| formula | functional | remark | barrier height from the separately adsorbed reactants [eV] |
|---|---|---|---|
| reaction Ru(C2H5)Cp(CO)2* + O* → Ru(C2H5)(CO)2* + cyclo[CH(O)CHCHCHCH]* on Ru(10-15) | optB88-vdW//rev-vdW-DF2 | the same calculation in rev-vdW-DF2 missed its lab check; the saddle is only one stage's, and another may be higher; DFT didn't follow the whole path; the saddle is mainly another motion than the bond's breaking | 1.90 |